At the HSE06 level, P2Te3 (space group Pnma) shows a calculated bandgap of 0.67 eV. According to HSEsol, a free-standing 2D crystal of BiSbSeTe₂ (remark: doubtful) has an IP of 5.31 eV. At the PBE level, a (101)-oriented surface of CuAl2-type NiTa₂ (space group I4/mcm) (5.8 Å film) shows an average nearest-neighbor distance ⟨d_NN⟩ of 2.539 angstrom, a height difference between the highest and lowest nuclei in the film of 4.132 angstrom and a shortest interatomic contact of 2.469 angstrom. According to PBEsol, N-site O (site 2 of 3) in rhombohedral ordered Hf₀.₂Ti₀.₈N (space group R3̄m) (1 in 20) has a substitution energy E_sub of -1.53 eV.